{"compound": "CuMg4Pd3", "space_group": "R-3m", "method": "DFT (PBEsol)", "remark": "without LO-TO splitting", "highest optical phonon frequency at Γ [1/cm]": 293}
{"compound": "ordered Hf0.5Zr0.5S1.25Se0.75", "space_group": "Pm", "method": "TM", "computed Eg [eV]": 0.6}
{"compound": "CFe2LaSi2Y", "space_group": "Cm", "system": "uniaxial strain ε = +2.4% along [010]", "method": "DFT (PBEsol)", "volume [Å^3/atom]": 16}
{"compound": "alpha-Cl6W", "method": "DFT-LDA", "remark": "doubtful", "conduction-band effective mass [m0]": 1.19}
{"compound": "half-Heusler BiNiY", "system": "(001) plane strained biaxially by +2%, remaining dimensions unchanged", "method": "GW (G0W0 from PBE)", "computed Eg [eV]": 0.4}
{"compound": "Br3KYb", "space_group": "Pm-3m", "system": "(111) plane strained biaxially by +0.75%", "method": "GAM", "remark": "4f levels left out", "E_strain [meV atom⁻¹]": 0.218, "average in-plane stress (tensile positive) [GPa]": 0.210}
{"compound": "Cl3CsGa", "space_group": "Pm-3m", "system": "starting from the Pm-3m structure", "method": "SevenNet-0 (machine-learned potential)", "enthalpy of formation [eV/atom]": -1.5}
{"compound": "AlYZn", "space_group": "P6_3/mmc", "system": "(0001) plane strained biaxially by -2.4%", "method": "SG4", "volume [Å^3/atom]": 20}